MACE-MPA-0+D3(BJ) (machine-learned potential) gives indium substituting for cadmium (In_Cd) (site 2 of 2) in Cd2SeSO8 [Pm] (1 of 4 replaced) a ΔE$_{sub}$ of -0.30 eV.
PBEsol predicts that YIn$_2$Cu$_3$O$_6$ [C2/m] has a crystal density of 5.905 g cm⁻³, an average nearest-neighbour interatomic distance of 1.917 Å, an a-axis length of 5.852 Å, a lattice parameter b of 10.13 Å, a c lattice constant of 6.064 Å and a conventional unit-cell parameter β of 108.8 deg.
vdW-DF-cx predicts that the (001) Cs$_2$CdF$_4$ surface [I4/mmm] (7.4 Å film) has a theoretical E$_g$ of 3.64 eV.
PBEsol gives the (100) surface plane of nadorite (PbSbO$_2$Cl) (5.7 Å film) an electron affinity of 4.45 eV.
LDA gives the (0001) ilmenite-type MgSnO$_3$ surface (4.7 Å film) an ionization energy of 5.65 eV.
PBE+D3(BJ) gives a two-dimensional crystal of MoReS$_4$ [Pmmn] (1 layer) an E$_{form}$ of -0.62 eV/atom.
PBEsol gives a P dopant on a S site (P$_{S}$) (site 3 of 5) in a sheet of HfSn$_2$S$_5$Se (20% P) (remark: doubtful) an electron work function of 6.05 eV.
PBE predicts that Hf2W2C3 [R-3m] has a density of states within about 0.4 eV of the Fermi energy of 0.453 states/eV per atom.